DFT results

r2SCAN on r2SCAN+rVV10 geometries predicts that a surface O atom (bonded to Hf, and to Si of the adsorbate; accepting 2 H bonds from O; 0.4 Å below the adsorbate-free surface's top heavy atom) beside reacted SiCl4 (split into Cl3Si (on Hf and O) and Cl (with no bond to the surface)) on hydroxylated (-111) surface of monoclinic HfO2 (2.3 terminal OH/nm², 2.3 bridging OH/nm², 2.3 H2O/nm²) (coverage 0.76 per nm²) (remark: other products may be lower) has a net Bader charge of the oxygen atom in the ground state of -1.47 e and a Bader charge of O with the core hole (hole charge included) of -0.87 e. RPBE//rev-vdW-DF2 gives the reaction Hf(NH2)Cp2* → HfCp2* + NH2* on Hf/N-terminated HfN(100) (remark: this method puts whole depositions too far uphill) a reaction energy with each species adsorbed separately of 0.25 eV. HSE06 predicts that interstitially incorporated C close to where the Al2O3 film meets the 4H-SiC(0001) substrate (2.8 Å into the amorphous Al2O3 from interface 1, the Si face, (0001), of 4H-SiC against Al2O3, bonded to 1 Al + 2 O at charge +2, bonded to 2 Al + 1 H + 1 O at charge -2, Fermi level at the VBM of 4H-SiC, against graphite) (remark: one site in one model; its depth differs with its charge; not checked against measurements) has a formation energy (q = +2) of 1.92 eV. r²SCAN gives Hf0.5Zr0.5O2:Er (Pca2₁, 6.25% cation-site substitution, 1.56% of O sites vacant for charge balance) ((111) film at -2% biaxial strain, one quasi-random Hf15Zr15Er2O63 cell, uniform polarization reversal through the tetragonal structure) (remark: not checked against measurements) a polarization reversal barrier of 42.7 meV per formula unit, a reaction energy of polarization switching, E_final − E_initial, without dopant rearrangement of 17.8 meV per formula unit and a Ps along c (ΔP/2) of 50.5 μC/cm2. r2SCAN+rVV10 predicts that the etch step (*Ge)2(*GeH)Ge(OH) + H2O(g) + NH3(g) → (*Ge)2Ge(OH)2 + *GeH2 + NH3(g) (H2O breaking the Ge-Ge dimer bond, with NH3 as the proton's relay) on germanium (100) surface in the 2×1 reconstruction with one hydrogen atom at each end of every dimer (1.28 nm² cell) (remark: not checked against measurements; other bonds change too) has a ΔE_rxn with reactants and products at infinite separation of -0.27 eV, a reaction energy from separated reactants to adsorbed products of -0.77 eV and an E_des of the gaseous product of 0.50 eV. HSE06-D3(BJ)//r2SCAN+rVV10 predicts that the ligand transfer F* + SiHCl3 → Cl* + SiHFCl2, which hands Cl to a top Zn atom (originally bonded to 4 F and 1 O) on surface-fluorinated wurtzite ZnO(10-10), θ(F) = 11.9 nm⁻² (1.34 nm² cell) (remark: not checked against measurements; the by-product is still bonded; the surface is metastable, as it has a lower form) has a reaction energy from the separated reactants to the adsorbed products, before desorption of -0.12 eV. RPBE on rescaled r2SCAN geometries predicts that the C-N pair (both atoms off-center substitutionals on Ni sites) in nickel monosilicide (space group Pnma) (MnP type structure, 96-site supercell, 5.17 Å apart, on lattice sites 4.08 Å apart, sharing no host neighbours, C beside 4 Si and 1 Ni, N beside 3 Si and 1 Ni) (remark: not checked against measurements; may include binding to the vacancies beside the guests; the interaction reaches far, so further shells and periodic images may matter) has a binding energy (positive for attraction) of 0.144 eV. optB86b-vdW on r2SCAN geometries gives vacancy-mediated Li diffusion in titanium disilicide (space group Cmcm) (on Si's site, paired with a vacancy of Si, axes a < c < b) (remark: not checked against measurements) an impurity–vacancy binding energy (positive if attractive) of -0.18 eV.